{"compound": "aqueous cleavage of the Si-O bond of Si(OSiH3)2(O⁻)-OSiH3 (a cluster model of SiO2 in an alkali) by F⁻", "system": "1 M etchant, 3 more waters treated explicitly, associative channel", "method": "ωB97M-V/SMD//B3LYP-D4", "remark": "this method missed its lab check; a structure keeps a stray imaginary mode; continuum solvation is poor at so high a charge", "Gibbs energy of TS II relative to the separated reactants, Si–O bond formation and Si–O bond cleavage, 25 °C [kJ mol⁻¹]": 75.2}
{"compound": "dimolybdenum carbide", "space_group": "Pbcn", "system": "Ti diffusing by the vacancy mechanism, substituting for Mo, with an Mo vacancy partner, cell setting a < c < b", "method": "optB86b-vdW on r²SCAN geometries", "remark": "not checked against measurements; activation energies built on it missed their lab check", "diffusion barrier along [100] [eV]": 2.65, "in-plane (010) migration barrier, upper bound [eV]": 2.69, "upper bound on the barrier to 3D long-range migration, E_m [eV]": 2.69, "highest saddle-point energy for solute jumps, relative to the most stable solute–vacancy pair [eV]": 2.65}
{"compound": "Ru/o-ZrO2/Ru stack in short circuit ((111)-oriented Pca2_1 film, (0001)-oriented metal)", "system": "6 cation planes thick, hcp Ru strained to fit the film, abrupt single-domain model, polarization counted from cubic fluorite, with 1 O added for each outermost cation at its top interface", "method": "PBEsol with a finer k-mesh on r²SCAN+rVV10 geometries", "remark": "not checked against measurements", "energy difference between polarization states (up minus down) [J m-2]": -0.39}
{"compound": "anatase-phase TiO2 (space group I41/amd) with 3.12% of the Ti atoms replaced by Si (9.1×10²⁰ cm⁻³)", "system": "without spin-orbit coupling, periodic arrangement of neutral dopant atoms, undoped bulk r2SCAN cell dimensions", "method": "LAK on r²SCAN geometries", "remark": "the same calculation in HSE06 missed its lab check; other states lie between the host-like edges", "calculated E_g(doped) − E_g(undoped), taken between host-like band edges [eV]": 0.011}
{"compound": "seventh transition state in the aqueous cleavage of the Si-N bond of SiF2-NH in the ring SiF2NH(SiH2NH)2 (a cluster model of silicon nitride) by water (helped by H3PO4)", "system": "3 further explicit waters, etchant at 1 mol/L, associative path; at this point: Si-N breaks", "method": "B3LYP-D4/C-PCM", "Si-N bond distance (bond to the leaving group) [Å]": 2.386, "imag. freq. (abs. value) [cm-1]": 188}
{"compound": "an O vacancy in amorphous In-Ga-Sn oxide (In:Ga:Sn = 4:1:1)", "system": "mean over 4 sites with 3 In around the O site", "method": "HSE06 hybrid DFT", "remark": "a learned potential made the glass; not checked against measurements; the RPA puts such levels lower in energy; leaves out sites that trap nothing; some of its traps are shallow in r2SCAN, and may ionise in a larger cell", "(+2/0) defect level below the bottom of the conduction band [eV]": -0.64, "(+2/0) level depth below E_C, both charge states fixed at one site [eV]": -0.51}
{"compound": "SiO2/Si0.75Ge0.25(001) stack with the Si0.75Ge0.25 coherently strained to silicon", "system": "Si dangling bond (backed by three Si) (charge -1; 0.5 Å into the Si0.75Ge0.25 from the interface; nearest its centre are Si at 0.0 Å, Si at 2.4 Å and Si at 2.4 Å) in a stack", "method": "PBEsol on HSE06 geometries", "remark": "atoms' shifts narrowly missed their lab check; one small model of the interface; the alloy is an ordered stand-in", "mean initial-state Si 2p core-level shift (CLS) in binding energy due to the defect for 2 atoms at 3.7 Å from its centre (lower in value of 2 inequivalent sets there) [eV]": -0.38, "defect-induced ΔE_B(Si 2p) (initial state, one atom 3.7 Å from the defect center, higher of 2 distinct values there) [eV]": -0.26, "defect-induced initial-state O 1s core-level shift for one atom 3.9 Å from the defect center [eV]": -0.29, "defect-induced initial-state Si 2p core-level shift for one atom 3.9 Å from the defect center [eV]": -0.35, "initial-state ΔBE(Si 2p) due to the defect (avg. of 3 atoms, 4.0 Å from defect center) [eV]": -0.36, "defect-induced initial-state O 1s core-level shift for one atom 4.0 Å from the defect center [eV]": -0.26}
{"compound": "monoclinic zirconia", "space_group": "P21/c", "system": "Cl–H complex (Cl_O–H_i), charge -1, spin 1/2, on the O site with 3 Zr at a mean 2.09 Å, about C1 symmetry, nucleus: Zr with 7 O at 2.05 to 2.34 Å and 1 Cl at 3.28 Å, 4.02 Å from the atom with the most spin", "method": "PBEsol on HSE06 geometries", "remark": "hardly checked against measurements for such a metal; much of the isotropic part may be the PAW potential's error; the isotropic part is numerically unsure by about 3 MHz; the orbital term is left out, and may be large; the isotropic part lacks core polarization", "isotropic ⁹¹Zr HFCC [MHz]": 5.24}
{"compound": "Si0.5Ge0.5(100)-(2×1) slab whose dimer atoms each carry one H", "system": "O atom (in C4H9O; bonded to C, and to Si of the surface) of reacted tBuOH (split into C4H9O (on Si) and H (on Ge)), areal coverage of 0.82 per square nanometer", "method": "PBEsol ΔSCF on r²SCAN+rVV10 geometries", "remark": "not checked against measurements; one random arrangement of the alloy; other products may be lower", "core-level O 1s binding-energy shift (relative to O bonded to H and C in gaseous tBuOH) [eV]": -2.14}
{"compound": "vapor-phase conversion of VOCl3 and AlH(CH3)2 into VH(O)Cl2 and Al(CH3)2Cl by exchange of ligands", "method": "ωB97X-D3(BJ)", "V–Cl bond distance (reacting bond, first reactant) [Å]": 2.12, "Mayer bond index for the V-Cl bond that reacts in the first reactant": 1.12, "Hirshfeld partial charge on the V atom of the first reactant [e]": 0.45, "separation between the Al and H atoms of the second reactant's reacting bond [Å]": 1.59, "Al-H Mayer BO (reacting bond, reactant 2)": 0.94, "Hirshfeld charge on Al in the second reactant [e]": 0.55}
{"compound": "Si(110) with a full monolayer of atomic H in atop positions", "system": "ordered monolayer of the alkene C14H28 (Si-H* + R-CH=CH2 → Si-CH2CH2R*, R = dodecyl), areal density 3.19 nm⁻², 2-molecule supercell", "method": "BEEF-vdW on rev-vdW-DF2 geometries", "remark": "not checked against measurements", "grafting energy per molecule from the vapour onto the ungrafted surface (favourable when negative) [eV]": -1.86}
{"compound": "O_i near the o-Hf0.5Zr0.5O2(100)/a-SiO2 interface", "system": "z = 4.4 Å into a-SiO2 (z = 0 at interface 1), nearest bonded atoms 2 Si at q = 0 and 2 Si at q = -2", "method": "HISS", "remark": "one site in one model; shallow levels aren't counted; the defect moves or rebonds away from this site; its depth differs with its charge", "lowest-formation-energy charge state at the VBM of orthorhombic Hf0.5Zr0.5O2 [e]": 0.00, "favoured charge state with the Fermi level at the conduction band edge of orthorhombic Hf0.5Zr0.5O2 [e]": -2}
{"compound": "HZO", "space_group": "Pc", "system": "Co incorporated on the Hf sublattice (Co_Hf), polar orthorhombic phase, Hf and Zr in alternate (001) planes, charge -1, spin 2, about C1 symmetry, nucleus: O with 2 Zr at 2.09 to 2.22 Å, 1 Co at 2.22 Å and 1 Hf at 2.23 Å, 2.22 Å from the atom with the most spin", "method": "PBEsol on HSE06 geometries", "isotropic hyperfine interaction with the oxygen-17 nucleus [MHz]": -9.80, "electron–nuclear dipolar coupling constant T for ¹⁷O (A∥ = A_iso + 2T) [MHz]": -4.34, "electric quadrupole interaction constant eQV_zz/h of O-17 [MHz]": -1.81, "site spin magnetisation (Voronoi-cell integration) [electrons]": 0.109}
{"compound": "a-InGaO (In:Ga = 1:1)", "system": "Ga atom (neighbours O at 1.85, 1.86 and 1.86 Å; nearest metal Ga at 3.05 Å; 1.95 Å from the defect) with the most spin in its sphere at an O vacancy holding one H (charge 0; as H on metal; the missing O was bonded to 2 In and 1 Ga; nearest metals Ga at 2.0 Å, In at 2.0 Å, In at 2.1 Å, In at 3.7 Å and Ga at 3.7 Å)", "method": "HSE06 on r²SCAN geometries", "remark": "not checked against measurements; a learned potential made the glass; it may ionize in a larger cell; this method's Ga and In couplings were 30 to 70% too small in two measured radicals; the isotropic part lacks core polarization; this form is never the stable one in HSE06", "⁶⁹Ga isotropic hyperfine coupling constant [MHz]": 2992, "⁶⁹Ga hyperfine tensor eigenvalue closest to zero [MHz]": 2923, "intermediate-magnitude principal component of the gallium-69 hyperfine interaction [MHz]": 2924, "largest-magnitude principal value of the ⁶⁹Ga hyperfine tensor [MHz]": 3130}
{"compound": "rutile tin dioxide", "space_group": "P42/mnm", "system": "In incorporated on the Sn sublattice (In_Sn), net magnetization 1 μB (q = 0), 0 μB (q = -1)", "method": "HISS + one-dimensional multiphonon theory with HSE06 coupling", "remark": "near or past the s-wave limit, so it only shows fast capture; such values missed their lab check badly, and real capture can be far faster", "direct multiphonon-emission cross section for valence-band hole capture at 300 K, q = -1 [cm²]": 1.5e-12}
{"compound": "SiO2/Si0.5Ge0.5(001) interface with the Si0.5Ge0.5 strained to Si", "system": "Si dangling bond (backed by two Si and one Ge, a model of the Pb1 centre) near the interface, 1.0 Å into the Si0.5Ge0.5 from interface 1, total charge 0, reaction: Si• + NH3 → Si-NH2 + H", "method": "RPBE", "remark": "one path at one site in one model; the bonds that change differ from those named; the released atom ends up bonded, not free; not checked against measurements", "relative energy of the initial state (zero: separated neutral dangling bond and NH3 gas molecule) [eV]": 0.76, "E_TS relative to neutral DB + NH3(g) [eV]": 2.36}